First-principles data

amorphous In-Ga-Zn oxide (In:Ga:Zn = 2:1:1), O atom (bonded to 3 In and 1 Zn; 2.69 Å from the defect) at an O vacancy holding one H (charge +1; as H on metal; the missing O was bonded to 3 In and 1 Zn; nearest metals In at 1.9 Å, In at 2.5 Å, Zn at 2.6 Å, In at 2.7 Å and In at 3.3 Å) / r²SCAN (remark: not checked against measurements; a learned potential made the glass; includes a lasting rearrangement of the glass; without the cell's charged background, about 0.2 eV higher per unit of positive charge; with the core hole its sign may differ) / initial-state ΔBE(O 1s) vs. the O mean in the defect-free film -0.14 eV / O 1s BE shift (initial state only, same atom, defective minus pristine) 0.28 eV
a-InGaZnO4 obtained at a quenching rate of 270 K ps⁻¹, O atom (bonded to 1 Ga and 3 Zn; to 1 Ga and 2 Zn without the defect; 3.73 Å from the defect) at an O vacancy holding two H (charge 0; as two H on metals; the missing O was bonded to 1 In, 1 Ga and 2 Zn; nearest metals Ga at 1.9 Å, Zn at 2.1 Å, Zn at 3.1 Å, In at 3.3 Å and In at 3.4 Å) / r²SCAN (remark: not checked against measurements; a learned potential made the glass; includes a lasting rearrangement of the glass; with the core hole its sign may differ) / initial-state ΔBE(O 1s) vs. the O mean in the defect-free film 0.07 eV / O 1s BE shift (initial state only, same atom, defective minus pristine) 0.32 eV
non-crystalline In–Ga–Zn oxide with [In]:[Ga]:[Zn] = 1:3:2, O atom (bonded to 2 Ga and 1 Zn; 3.63 Å from the defect) at an O vacancy (charge 0; the missing O was bonded to 1 In and 2 Ga; nearest metals Ga at 1.5 Å, Ga at 1.6 Å, In at 2.7 Å, Zn at 3.3 Å and In at 3.5 Å) / r²SCAN (remark: not checked against measurements; a learned potential made the glass; with the core hole its sign may differ) / initial-state ΔBE(O 1s) vs. the O mean in the defect-free film 0.61 eV / O 1s BE shift (initial state only, same atom, defective minus pristine) -0.04 eV
non-crystalline In–Ga–Zn oxide with [In]:[Ga]:[Zn] = 10:1:1, O atom (bonded to 4 In; 2.79 Å from the defect) at interstitial H (charge -1; as H on metal; nearest metals In at 1.8 Å, In at 2.1 Å, In at 2.9 Å, In at 2.9 Å and In at 3.2 Å) / r²SCAN (remark: not checked against measurements; a learned potential made the glass; usually not the lowest form at this charge; without the cell's charged background, about 0.2 eV higher per unit of positive charge; with the core hole its sign may differ) / initial-state ΔBE(O 1s) vs. the O mean in the defect-free film 0.13 eV / O 1s BE shift (initial state only, same atom, defective minus pristine) 0.24 eV
non-crystalline In–Ga–Zn oxide with [In]:[Ga]:[Zn] = 2:1:2, O atom (bonded to 2 In and 1 Zn; 3.45 Å from the defect) at interstitial H (charge +1; as a hydroxyl; nearest metals In at 2.5 Å, Ga at 2.7 Å, In at 2.7 Å, In at 2.9 Å and Ga at 2.9 Å) / r²SCAN (remark: not checked against measurements; a learned potential made the glass; without the cell's charged background, about 0.2 eV higher per unit of positive charge; with the core hole its sign may differ) / initial-state ΔBE(O 1s) vs. the O mean in the defect-free film -0.27 eV / O 1s BE shift (initial state only, same atom, defective minus pristine) 0.11 eV
non-crystalline In–Ga–Zn oxide with [In]:[Ga]:[Zn] = 1:4:1, O atom (bonded to 3 Ga; 2.63 Å from the defect) at interstitial H (charge -1; as H on metal; nearest metals Ga at 1.6 Å, Ga at 2.2 Å, Ga at 3.2 Å, Ga at 3.3 Å and In at 3.4 Å) / r²SCAN (remark: not checked against measurements; a learned potential made the glass; usually not the lowest form at this charge; includes a lasting rearrangement of the glass; without the cell's charged background, about 0.2 eV higher per unit of positive charge; with the core hole its sign may differ) / initial-state ΔBE(O 1s) vs. the O mean in the defect-free film -0.90 eV / O 1s BE shift (initial state only, same atom, defective minus pristine) -0.13 eV
amorphous In-Ga-Zn oxide (In:Ga:Zn = 4:2:3), O atom (bonded to 3 In and 1 Ga; 3.86 Å from the defect) at interstitial H (charge -1; as H on metal; nearest metals In at 1.8 Å, In at 2.2 Å, Zn at 2.4 Å, In at 2.5 Å and In at 3.1 Å) / r²SCAN (remark: not checked against measurements; a learned potential made the glass; usually not the lowest form at this charge; without the cell's charged background, about 0.2 eV higher per unit of positive charge; with the core hole its sign may differ) / initial-state ΔBE(O 1s) vs. the O mean in the defect-free film 0.36 eV / O 1s BE shift (initial state only, same atom, defective minus pristine) 0.17 eV
non-crystalline In–Ga–Zn oxide with [In]:[Ga]:[Zn] = 2:2:1, O atom (bonded to 2 In and 1 Zn; 3.65 Å from the defect) at interstitial H (charge -1; as a hydroxyl; nearest metals Zn at 2.5 Å, In at 2.7 Å, In at 2.8 Å, Ga at 2.9 Å and Zn at 2.9 Å) / r²SCAN (remark: not checked against measurements; a learned potential made the glass; it may ionize in a larger cell; metals trap two of the electrons, and in HSE06 such forms are almost never as stable as charge +1; includes a lasting rearrangement of the glass; without the cell's charged background, about 0.2 eV higher per unit of positive charge; with the core hole its sign may differ) / initial-state ΔBE(O 1s) vs. the O mean in the defect-free film -0.47 eV / O 1s BE shift (initial state only, same atom, defective minus pristine) 0.19 eV
amorphous In-Ga-Zn oxide (In:Ga:Zn = 3:1:2), O atom (bonded to 4 In; 2.38 Å from the defect) at an O vacancy holding one H (charge +1; as H on metal; the missing O was bonded to 3 In and 1 Zn; nearest metals Zn at 1.7 Å, In at 2.2 Å, In at 2.5 Å, In at 2.6 Å and In at 3.4 Å) / r²SCAN (remark: not checked against measurements; a learned potential made the glass; includes a lasting rearrangement of the glass; without the cell's charged background, about 0.2 eV higher per unit of positive charge; with the core hole its sign may differ) / initial-state ΔBE(O 1s) vs. the O mean in the defect-free film 0.46 eV / O 1s BE shift (initial state only, same atom, defective minus pristine) 0.17 eV
non-crystalline In–Ga–Zn oxide with [In]:[Ga]:[Zn] = 5:1:3, O atom (bonded to 2 In and 1 Zn; to 2 In and 2 Zn without the defect; 3.71 Å from the defect) at interstitial H (charge -1; as a hydroxyl; nearest metals In at 2.5 Å, In at 2.6 Å, In at 2.6 Å, In at 2.7 Å and Zn at 3.4 Å) / r²SCAN (remark: not checked against measurements; a learned potential made the glass; it may ionize in a larger cell; metals trap two of the electrons, and in HSE06 such forms are almost never as stable as charge +1; includes a lasting rearrangement of the glass; without the cell's charged background, about 0.2 eV higher per unit of positive charge; with the core hole its sign may differ) / initial-state ΔBE(O 1s) vs. the O mean in the defect-free film -0.31 eV / O 1s BE shift (initial state only, same atom, defective minus pristine) 0.09 eV
amorphous ternary oxide containing gallium and zinc in a mole ratio of 1 to 1, O atom (bonded to 2 Ga and 2 Zn; to 2 Ga and 1 Zn without the defect; 2.96 Å from the defect) at an O vacancy (charge 0; the missing O was bonded to 2 Ga and 1 Zn; nearest metals Ga at 1.4 Å, Zn at 1.8 Å, Ga at 2.1 Å, Ga at 3.3 Å and Zn at 3.3 Å) / r²SCAN (remark: not checked against measurements; a learned potential made the glass; with the core hole its sign may differ) / initial-state ΔBE(O 1s) vs. the O mean in the defect-free film 0.30 eV / O 1s BE shift (initial state only, same atom, defective minus pristine) -0.25 eV
amorphous In-Ga-Zn oxide (In:Ga:Zn = 1:1:4), O atom (of a hydroxyl; neighbours Ga at 1.94 Å (which has 4 O), Zn at 2.06 Å (4 O), In at 2.57 Å (6 O); H at 0.970 Å; 0.97 Å from the defect) at interstitial H (charge -1; as a hydroxyl; nearest metals Ga at 2.5 Å, Zn at 2.7 Å, In at 2.8 Å, Ga at 3.4 Å and Zn at 3.6 Å) / r²SCAN (remark: not checked against measurements; a learned potential made the glass; metals trap two of the electrons, and in HSE06 such forms are almost never as stable as charge +1; includes a lasting rearrangement of the glass; without the cell's charged background, about 0.2 eV higher per unit of positive charge; with the core hole its sign may differ) / initial-state ΔBE(O 1s) vs. the O mean in the defect-free film 1.39 eV / O 1s BE shift (initial state only, same atom, defective minus pristine) 1.84 eV
amorphous ternary oxide containing indium and gallium in a mole ratio of 1 to 2, O atom (bonded to 2 In and 1 Ga; 2.90 Å from the defect) at an O vacancy (charge 0; the missing O was bonded to 4 In; nearest metals In at 1.9 Å, In at 2.1 Å, In at 2.2 Å, Ga at 3.3 Å and In at 3.6 Å) / r²SCAN (remark: not checked against measurements; a learned potential made the glass; with the core hole its sign may differ) / initial-state ΔBE(O 1s) vs. the O mean in the defect-free film -0.58 eV / O 1s BE shift (initial state only, same atom, defective minus pristine) -0.05 eV
amorphous ternary oxide containing indium and zinc in a mole ratio of 1 to 1, O atom (bonded to 3 In; to 2 In and 1 Zn without the defect; 1.68 Å from the defect) at an O vacancy (charge +2; the missing O was bonded to 4 In; nearest metals In at 2.1 Å, In at 2.3 Å, In at 2.3 Å, In at 2.6 Å and Zn at 3.0 Å) / r²SCAN (remark: not checked against measurements; a learned potential made the glass; without the cell's charged background, about 0.2 eV higher per unit of positive charge; with the core hole its sign may differ) / initial-state ΔBE(O 1s) vs. the O mean in the defect-free film -0.13 eV / O 1s BE shift (initial state only, same atom, defective minus pristine) 0.41 eV
non-crystalline In–Ga–Zn oxide with [In]:[Ga]:[Zn] = 4:1:1, O atom (bonded to 3 In and 1 Ga; 2.79 Å from the defect) at an O vacancy holding one H (charge +1; as H on metal; the missing O was bonded to 4 In; nearest metals In at 2.0 Å, In at 2.3 Å, In at 2.6 Å, In at 2.6 Å and In at 3.5 Å) / r²SCAN (remark: not checked against measurements; a learned potential made the glass; without the cell's charged background, about 0.2 eV higher per unit of positive charge; with the core hole its sign may differ) / initial-state ΔBE(O 1s) vs. the O mean in the defect-free film 0.69 eV / O 1s BE shift (initial state only, same atom, defective minus pristine) 0.36 eV
amorphous ternary oxide containing indium and zinc in a mole ratio of 1 to 5, O atom (bonded to 1 In and 3 Zn; 3.80 Å from the defect) at an O vacancy holding two H (charge 0; as two H on metals; the missing O was bonded to 3 In; nearest metals In at 2.0 Å, In at 2.3 Å, In at 2.8 Å, Zn at 3.5 Å and Zn at 3.6 Å) / r²SCAN (remark: not checked against measurements; a learned potential made the glass; with the core hole its sign may differ) / initial-state ΔBE(O 1s) vs. the O mean in the defect-free film 0.04 eV / O 1s BE shift (initial state only, same atom, defective minus pristine) 0.04 eV
Ga2O3 (amorphous), O atom (bonded to 3 Ga; 3.48 Å from the defect) at interstitial H (charge -1; as a hydroxyl; nearest metals Ga at 2.5 Å, Ga at 2.6 Å, Ga at 2.6 Å, Ga at 2.7 Å and Ga at 3.0 Å) / r²SCAN (remark: not checked against measurements; a learned potential made the glass; metals trap two of the electrons, and in HSE06 such forms are almost never as stable as charge +1; without the cell's charged background, about 0.2 eV higher per unit of positive charge; with the core hole its sign may differ) / initial-state ΔBE(O 1s) vs. the O mean in the defect-free film 0.23 eV / O 1s BE shift (initial state only, same atom, defective minus pristine) -0.19 eV
non-crystalline In–Ga–Zn oxide with [In]:[Ga]:[Zn] = 1:2:1, O atom (bonded to 2 Ga and 1 Zn; 3.83 Å from the defect) at interstitial H (charge +1; as a hydroxyl; nearest metals Ga at 2.3 Å, Zn at 2.4 Å, Ga at 2.5 Å, Zn at 2.7 Å and Ga at 2.9 Å) / r²SCAN (remark: not checked against measurements; a learned potential made the glass; without the cell's charged background, about 0.2 eV higher per unit of positive charge; with the core hole its sign may differ) / initial-state ΔBE(O 1s) vs. the O mean in the defect-free film -0.61 eV / O 1s BE shift (initial state only, same atom, defective minus pristine) -0.06 eV
non-crystalline In–Ga–Zn oxide with [In]:[Ga]:[Zn] = 3:1:1, O atom (bonded to 2 In and 1 Zn; to 3 In and 1 Zn without the defect; 3.28 Å from the defect) at an O vacancy (charge 0; the missing O was bonded to 3 In and 1 Ga; nearest metals Ga at 1.6 Å, In at 1.8 Å, In at 2.4 Å, In at 2.7 Å and In at 3.4 Å) / r²SCAN (remark: not checked against measurements; a learned potential made the glass; with the core hole its sign may differ) / initial-state ΔBE(O 1s) vs. the O mean in the defect-free film -0.39 eV / O 1s BE shift (initial state only, same atom, defective minus pristine) -0.07 eV
non-crystalline In–Ga–Zn oxide with [In]:[Ga]:[Zn] = 5:1:6, O atom (bonded to 1 In and 3 Zn; 3.11 Å from the defect) at an O vacancy (charge +2; the missing O was bonded to 4 In; nearest metals In at 1.7 Å, In at 2.1 Å, In at 2.3 Å, In at 2.5 Å and Zn at 3.2 Å) / r²SCAN (remark: not checked against measurements; a learned potential made the glass; includes a lasting rearrangement of the glass; without the cell's charged background, about 0.2 eV higher per unit of positive charge; with the core hole its sign may differ) / initial-state ΔBE(O 1s) vs. the O mean in the defect-free film 0.47 eV / O 1s BE shift (initial state only, same atom, defective minus pristine) 0.11 eV
amorphous ternary oxide containing gallium and zinc in a mole ratio of 5 to 1, O atom (bonded to 3 Ga; to 4 Ga without the defect; 2.36 Å from the defect) at an O vacancy holding one H (charge -1; as H on metal; the missing O was bonded to 3 Ga; nearest metals Ga at 1.3 Å, Ga at 2.0 Å, Ga at 2.4 Å, Ga at 3.0 Å and Ga at 3.5 Å) / r²SCAN (remark: not checked against measurements; a learned potential made the glass; metals trap two of the electrons, and in HSE06 such forms are almost never as stable as charge +1; without the cell's charged background, about 0.2 eV higher per unit of positive charge; with the core hole its sign may differ) / initial-state ΔBE(O 1s) vs. the O mean in the defect-free film -0.16 eV / O 1s BE shift (initial state only, same atom, defective minus pristine) -0.43 eV
amorphous ternary oxide containing indium and gallium in a mole ratio of 2 to 1, O atom (bonded to 4 In; 2.58 Å from the defect) at interstitial H (charge -1; as a hydroxyl; nearest metals In at 2.4 Å, In at 2.5 Å, In at 2.6 Å, Ga at 2.8 Å and In at 3.1 Å) / r²SCAN (remark: not checked against measurements; a learned potential made the glass; the structure isn't a minimum in HSE06; it may ionize in a larger cell; metals trap two of the electrons, and in HSE06 such forms are almost never as stable as charge +1; without the cell's charged background, about 0.2 eV higher per unit of positive charge; with the core hole its sign may differ) / initial-state ΔBE(O 1s) vs. the O mean in the defect-free film -0.24 eV / O 1s BE shift (initial state only, same atom, defective minus pristine) -0.03 eV
amorphous ternary oxide containing gallium and zinc in a mole ratio of 1 to 2, O atom (bonded to 1 Ga and 2 Zn; to 1 Ga and 3 Zn without the defect; 2.82 Å from the defect) at interstitial H (charge -1; as H on metal; nearest metals Ga at 1.5 Å, Zn at 2.2 Å, Zn at 2.3 Å, Zn at 2.9 Å and Zn at 3.4 Å) / r²SCAN (remark: not checked against measurements; a learned potential made the glass; usually not the lowest form at this charge; without the cell's charged background, about 0.2 eV higher per unit of positive charge; with the core hole its sign may differ) / initial-state ΔBE(O 1s) vs. the O mean in the defect-free film -0.17 eV / O 1s BE shift (initial state only, same atom, defective minus pristine) -0.34 eV
In2O3 (amorphous), O atom (bonded to 3 In; 3.97 Å from the defect) at interstitial H (charge -1; as H on metal; nearest metals In at 1.8 Å, In at 2.0 Å, In at 3.1 Å, In at 3.4 Å and In at 3.4 Å) / r²SCAN (remark: not checked against measurements; a learned potential made the glass; usually not the lowest form at this charge; includes a lasting rearrangement of the glass; without the cell's charged background, about 0.2 eV higher per unit of positive charge; with the core hole its sign may differ) / initial-state ΔBE(O 1s) vs. the O mean in the defect-free film -0.34 eV / O 1s BE shift (initial state only, same atom, defective minus pristine) -0.14 eV